Sr3(BO3)2 in Pnnm
functional: r2SCAN meta-GGA
per-atom electron population of the occupied B(2p) states: 1.0
boron 2p band centre (filled states only, valence band top at zero): -3.94 eV
per-atom electron population of the occupied O(2p) states: 5.1
oxygen 2p band centre (filled states only, valence band top at zero): -2.27 eV

trigonal K<sub>3</sub>Hg<sub>2</sub>CdF<sub>9</sub> in P-3m1, #164
functional: r2SCAN meta-GGA
per-atom electron population of the occupied K(3p) states: 6.0
potassium 3p band centre (filled states only, valence band top at zero): -12.03 eV
per-atom electron population of the occupied Hg(5d) states: 9.9
mercury 5d band centre (filled states only, valence band top at zero): -4.28 eV
per-atom electron population of the occupied Cd(4d) states: 9.9
cadmium 4d band centre (filled states only, valence band top at zero): -5.77 eV

Hf3NiCu2Al3 in P-62m
functional: r2SCAN meta-GGA
per-atom electron population of the occupied Hf(5d) states: 3.1
barycentre of the filled part of the Hf 5d band referenced to the Fermi energy: -2.20 eV
per-atom electron population of the occupied Ni(3d) states: 8.8
barycentre of the filled part of the Ni 3d band referenced to the Fermi energy: -2.48 eV
per-atom electron population of the occupied Cu(3d) states: 9.6
barycentre of the filled part of the Cu 3d band referenced to the Fermi energy: -3.72 eV

rhombohedral Sr<sub>2</sub>CaPt<sub>7</sub>Si<sub>2</sub> in R-3m, #166
functional: r2SCAN meta-GGA
per-atom electron population of the occupied Pt(5d) states: 9.1
barycentre of the filled part of the Pt 5d band referenced to the Fermi energy: -3.74 eV
per-atom electron population of the occupied Si(3p) states: 2.9
barycentre of the filled part of the Si 3p band referenced to the Fermi energy: -5.24 eV